V₂Nb₃Al₁₀Li₅N₂₀ [P2₁] | DFT-r2SCAN | mass per unit volume: 3.63 g/cm3 | decomposition energy ΔE_d (compound minus competing phases): 36 meV/atom | E_coh per atom: 5.53 eV per atom
Rb2W3O9(SeO3) [P63] | DFT-r2SCAN | atomic volume: 15 Å³ per atom